Simulation summary

We ran HSE06 on a Si atom (bonded to 3 O at 1.56 Å; 2.3 Å from the defect's centre; 6.0 Å into the amorphous SiO2 from the interface) at an O vacancy (charge +2; 4.9 Å into the amorphous SiO2 from the interface) in a stack of HfO2 (monoclinic, (001) orientation) on SiO2 (amorphous) (remark: one small model of the interface) and found that its intrinsic-atomic-orbital (IAO) charge of Si (ground state) is 1.92 e.

When As on Si's site next to B on C's site in 4H-SiC (P63mc) (4H polytype, charge +1, spin 1/2, on the quasi-cubic site of C and the quasi-cubic site of Si, about C1 symmetry, nucleus: Si with 3 C at 1.87 to 1.90 Å and 1 B at 2.00 Å, 2.0 Å from the atom with the most spin) is calculated with r2SCAN on HSE06 geometries (remark: probably depends on the cell's size; the isotropic part lacks core polarization), the isotropic ²⁹Si hyperfine coupling a is -3.06 MHz and the axial ²⁹Si hyperfine coupling b (A∥ = a + 2b) is -12.3 MHz.